crystal; symmetry; system; functional; remark; surface energy σ [J m⁻²]
Co3B; Pnma; (010) surface; DFT (r2SCAN); -; 2.9
monoclinic N₂S₃O₅; P2₁/c, #14; (001) surface; r2SCAN+rVV10; -; 0.2
monoclinic Rh₂Ga₅; C2/c, #15; (110) surface; DFT (r2SCAN); -; 1.0
GaSb15Br48; Cm; (021) surface; r2SCAN+rVV10; -; 0.2
tetragonal Sc₃Si; P4₂/n, #86; (210) surface; DFT (r2SCAN); -; 1.4
MgZn2Se3; Cc; (101) surface; r2SCAN+rVV10; -; 0.6
rhombohedral Pb₄SeS₃; R3̄m, #166; (011̄8) surface; r2SCAN+rVV10; -; 0.4
tetragonal Tb₂PtAl₄Si₂; I4/mmm, #139; (101) surface; DFT (r2SCAN); -; 1.3
spinel ZnGa2O4; Fd-3m; (100) surface; DFT (r2SCAN); may be polar; 1.9
rhombohedral Ti₃N₂; R3̄c, #167; (112̄0) surface; r2SCAN+rVV10; -; 3.0
monoclinic Mg₁₅RuSi₁₆O₄₈; Cm, #8; (111̄) surface; DFT (r2SCAN); -; 1.1
MoSi2-type Hf2Cu; I4/mmm; (107) surface; DFT (r2SCAN); -; 2.1
monoclinic Zr₂Ti₃Si₄; P2₁/c, #14; (111) surface; DFT (r2SCAN); -; 2.4
orthorhombic Sn₄Te₃S; Pmn2₁, #31; (110) surface; DFT (r2SCAN); -; 0.2
rock-salt SnAs; Fm-3m; (210) surface; r2SCAN+rVV10; -; 0.7
triclinic Ag₈Ga₈TeSe₇S₈; P1, #1; (111̄) surface; DFT (r2SCAN); -; 0.4